B27 TiSi, +2.25% biaxial strain in the (001) plane, other dimensions held by r²SCAN → electronic DOS in a window of about ±0.2 eV centered on the Fermi energy 0.291 states/eV per atom, ΔE vs. the undeformed cell 15.54 meV per atom, average in-plane stress (tensile positive) 7.519 GPa
SrLaGaO4 in I4mm, +1.5% biaxial strain in the (110) plane, other dimensions held by PBEsol (remark: doubtful) → orientationally averaged effective hole mass (harmonic average) 2.483 m0
Nb3Au in Pm-3n by PBEsol → electronic DOS in a window of about ±0.2 eV centered on the Fermi energy 1.384 states/eV per atom
hexagonal antiperovskite LiBa3N by PBEsol → electronic DOS in a window of about ±0.2 eV centered on the Fermi energy 0.771 states/eV per atom
ordered Sn0.2Si0.3Ge0.5 in R3m by GFN1-xTB (tight binding) → volume per atom 25.1 Å3/atom
ordered Sn0.125Si0.875C in R3m, -1.5% uniaxial strain along [0001] by PBE → volume per atom 11.1 Å3/atom
IrCo2 in I4/mcm by PET-OMat-S (machine-learned potential) → E_f 0.37 eV atom⁻¹
hexagonal Li3P in P63/mmc, +1% biaxial strain in the (11-20) plane, other dimensions held by PBE → mean NN distance 2.502 Å, smallest first-neighbour distance of lithium 2.460 Å, longest center-to-vertex distance in the Li coordination polyhedron 2.794 Å
ordered TiCl1.5I1.5 in Amm2, +1% uniaxial strain along [100] by optB88-vdW (remark: doubtful) → electronic DOS in a window of about ±0.2 eV centered on the Fermi energy 0.518 states/eV per atom
ScIn2GaN4 in Cm by PBE (remark: without LO-TO splitting) → highest Γ-point phonon frequency 614 1/cm
TiCoPtAl in P4mm by MACE-MPA-0 (machine-learned potential) → bulk modulus 185 GPa
wurtzite ZnS in P6_3mc by PBE → calculated smallest direct gap 2.274 eV [measured: band gap 3.91 eV (2H, 2 K, gap at Gamma)]
SrLaFe2O6 in P4/mmm by optB88-vdW → magnetization M 0.63 μ_B/atom
CrNbCN in R3m by PBEsol → magnetization M 0.45 μ_B/atom
ordered W0.5Mo0.5S2, atomically thin sheet, -2% uniaxial strain in its plane, at right angles to a shortest lattice vector by PBEsol (remark: doubtful) → electron effective mass 0.69 m0
InGaNAs in P3m1, -1% biaxial strain in the (11-20) plane by PBEsol → calculated energy gap 0.00 eV
CsSb in F-43m by PBEsol → E_f 0.76 eV atom⁻¹
LiCoHf2F11 in C2/m by PBE+U → magnetization M 0.20 μ_B/atom
W2MoReS8 in P3m1, at 2 GPa by GFN1-xTB (tight binding) (remark: doubtful: it relaxed to a cell whose proportions differ from the given one's by over 8%) → volume per atom 16.7 Å3/atom
CdZnMo2O8 in P2 by GLLB-SC → electron effective mass 1.92 m0
WReS4 in P-6m2 by rev-vdW-DF2 → electronic DOS in a window of about ±0.2 eV centered on the Fermi energy 0.626 states/eV per atom
ordered NbW0.5Mo0.5 in Pmm2, at 16 GPa by WC → electronic DOS in a window of about ±0.2 eV centered on the Fermi energy 0.536 states/eV per atom
Hf2ZrNbO8 in Pmm2, +2.4% biaxial strain in the (010) plane, other dimensions held by PBEsol+SOC (remark: doubtful) → electronic DOS in a window of about ±0.4 eV centered on the Fermi energy 0.249 states/eV per atom
Ba2InVO6 in P4/mmm by PBEsol → electronic DOS in a window of about ±0.2 eV centered on the Fermi energy 0.082 states/eV per atom